[ωB97M-V/SMD//B3LYP-D4] the aqueous cleavage of the Si-N bond of SiF3-N(SiH3)2 (a cluster model of silicon nitride) by HO2⁻ (keeping its O-O bond), 3 further explicit waters, etchant at 1 mol/L, associative path (remark: this method missed its lab check; ωB97M-V's Si-N barriers are far below those from measured etch rates): gas-phase electronic part of the Gibbs energy barrier at 25 °C = 167.2 kJ/mol, continuum solvation part of the Gibbs energy barrier at 25 °C = -82.3 kJ/mol, zero-point part of the Gibbs energy barrier at 25 °C = -13.8 kJ/mol, thermal enthalpy part of the Gibbs energy barrier at 25 °C = -6.0 kJ/mol, entropic (-TΔS) part of the Gibbs energy barrier at 25 °C = 14.0 kJ/mol
[ωB97M-V/SMD//B3LYP-D4] the aqueous cleavage of the Hf-O bond of Hf(OH)3-OAl(OH)2(H2O) (a cluster model of doped or mixed HfO2) by HCl, 3 further explicit waters, etchant at 1 mol/L, its parts already together, a path on which the metal first binds the new group (remark: this method missed its lab check; the metal has fewer neighbors than in many solids, so may react far more easily than its film; the metal may hold too few waters; ωB97M-V's barriers on metals are below measured ones; forms with a further bridge, which can be much lower, were left out): gas-phase electronic part of the Gibbs energy barrier at 25 °C = 26.8 kJ/mol, continuum solvation part of the Gibbs energy barrier at 25 °C = 12.8 kJ/mol, zero-point part of the Gibbs energy barrier at 25 °C = 8.4 kJ/mol, thermal enthalpy part of the Gibbs energy barrier at 25 °C = -7.0 kJ/mol, entropic (-TΔS) part of the Gibbs energy barrier at 25 °C = 15.5 kJ/mol
[ωB97M-V/SMD//B3LYP-D4] Si-C hydrolysis step in acidic wet etching of low-k OSG (modeled by the Si(OH)3-CH3 cluster) with aqueous H3O⁺, 3 additional explicit water molecules, 1 M etchant, dissociative pathway (remark: this method missed its lab check; probably too high, as the hydronium must stay beside the bond): gas-phase electronic part of the Gibbs energy barrier at 25 °C = 70.0 kJ/mol, continuum solvation part of the Gibbs energy barrier at 25 °C = 46.3 kJ/mol, zero-point part of the Gibbs energy barrier at 25 °C = 3.3 kJ/mol, thermal enthalpy part of the Gibbs energy barrier at 25 °C = -5.1 kJ/mol, entropic (-TΔS) part of the Gibbs energy barrier at 25 °C = 62.6 kJ/mol
[ωB97M-V/SMD//B3LYP-D4] the aqueous cleavage of the In-N bond of [In(OH)3-NH2]⁻ (a cluster model of InN in an alkali) by HF, 3 further explicit waters, etchant at 1 mol/L, a path on which the metal first binds the new group (remark: this method missed its lab check; the metal has fewer neighbors than in many solids, so may react far more easily than its film; the metal may hold too few waters; ωB97M-V's barriers on metals are below measured ones): gas-phase electronic part of the Gibbs energy barrier at 25 °C = 42.8 kJ/mol, continuum solvation part of the Gibbs energy barrier at 25 °C = 5.7 kJ/mol, zero-point part of the Gibbs energy barrier at 25 °C = -4.8 kJ/mol, thermal enthalpy part of the Gibbs energy barrier at 25 °C = 1.1 kJ/mol, entropic (-TΔS) part of the Gibbs energy barrier at 25 °C = -5.1 kJ/mol